PBEsol gives rhombohedral PdPbF6 in No. 166 a m_e* of 0.66 m_e.
r2SCAN gives tetragonal WPt4Al3 in No. 123 a computed band gap of 0.00 eV.
Stillinger-Weber (force field) gives orthorhombic Zn3Se2Te in No. 44 an average volume per atom of 24.7 Å³/atom.
PBEsol gives tetragonal MgAl2GeN4 in No. 121 (biaxially strained by +1.5% in the (100) plane) a computed minimum direct band gap of 3.079 eV.